Compound, Space group, Method, Remark, ΔH_mix from the Fd-3m end members Si and Ge [meV per atom]
ordered Si0.25Ge0.75, P-4m2, PBE, doubtful: it includes the strain energy of another functional's geometry, 14.86